{"compound": "hydroxylated (101) surface of α-cristobalite SiO2, 4.9 OH nm⁻², all single silanols", "system": "reaction O-Mn(EtCp)* + H2 → O-MnH* + EtCpH (co-reactant's ligand exchange; following O-H* + Mn(EtCp)2 → O-Mn(EtCp)* + EtCpH; the grafted Mn is bonded to one O and one OH of the surface), cell cross-section 1.63 nm² parallel to the surface", "method": "r2SCAN+rVV10", "remark": "this method missed its lab check on barriers", "activation barrier (from the adsorbed state) [eV]": 1.05, "transition-state energy (relative to the separated reactants) [eV]": 0.98, "reverse barrier (from the adsorbed products) [eV]": 0.59, "overall barrier (largest rise from any state to a later one, desorption included) [eV]": 1.36}